PBE predicts that BaSrTi2O6 (Fm-3m) (+3% shear strain between [110] and [001]) has an avg. NN distance r_NN of 2.152 Å, a shortest Ba–neighbor distance in the first coordination shell of 2.788 Å and a maximum distance from Ba to its first-shell neighbors of 2.848 Å. rVV10 predicts that WMo3O12 (Pm) (+2.4% biaxial strain in the (001) plane, other dimensions held) has an avg. NN distance r_NN of 1.790 Å, a shortest Mo–neighbor distance in the first coordination shell of 1.690 Å and a maximum distance from Mo to its first-shell neighbors of 2.260 Å. r2SCAN gives Sn4SSeTe2 (Pm) (in the Pb4SSeTe2 lattice) an avg. NN distance r_NN of 2.785 Å and a mean radius of the first coordination shell around the tin site of 3.155 Å. PBE+D3(BJ) predicts that CdSn3Cu2O6 (P4mm) ((001)-plane biaxial strain: -2.25%, cell clamped out of plane) has an avg. NN distance r_NN of 2.080 Å, a shortest Sn–neighbor distance in the first coordination shell of 2.193 Å and a maximum distance from Sn to its first-shell neighbors of 2.283 Å. PBE predicts that AgSb3 (Pm-3m) (on the lattice of AgBi3) has an avg. NN distance r_NN of 3.446 Å and a mean distance between the antimony site and the 12 closest atoms of 3.446 Å. PBEsol gives Ti2SiPb (P-6m2) (in the Ti2SiGe lattice) an avg. NN distance r_NN of 2.510 Å and a mean distance between the lead site and the 6 closest atoms of 2.728 Å. PBE gives CdZnS2 (P-4m2) (on the lattice of CdZnSe2) an avg. NN distance r_NN of 2.545 Å and a mean distance between the sulfur site and the 4 closest atoms of 2.587 Å. PBE+D3(BJ) gives tsumoite (bismuth monotelluride) (under +4.5% shear between [0001] and [1-100]) an avg. NN distance r_NN of 3.071 Å, a shortest Bi–neighbor distance in the first coordination shell of 3.043 Å and a maximum distance from Bi to its first-shell neighbors of 3.265 Å. PBE+D3(BJ) gives SnSSe (P63mc) ((0001)-plane biaxial strain: +1.6%, cell clamped out of plane) an avg. NN distance r_NN of 2.662 Å, a shortest Sn–neighbor distance in the first coordination shell of 2.633 Å and a maximum distance from Sn to its first-shell neighbors of 2.719 Å. PBEsol gives TaNbC2 (P-6) (in the TaNbN2 lattice) an avg. NN distance r_NN of 2.113 Å and a mean distance between the carbon site and the 5 closest atoms of 2.132 Å. PBE predicts that Cu3Zn2 (R-3m) (+4.5% biaxial strain in the (0001) plane, other dimensions held) has an avg. NN distance r_NN of 2.621 Å, a shortest Cu–neighbor distance in the first coordination shell of 2.593 Å and a maximum distance from Cu to its first-shell neighbors of 2.761 Å. PBE predicts that MnFe3Pd2Pt2 (P4mm) (-3.6% strain along [001], no Poisson relaxation) has an avg. NN distance r_NN of 2.645 Å, a shortest Pd–neighbor distance in the first coordination shell of 2.630 Å and a maximum distance from Pd to its first-shell neighbors of 2.756 Å.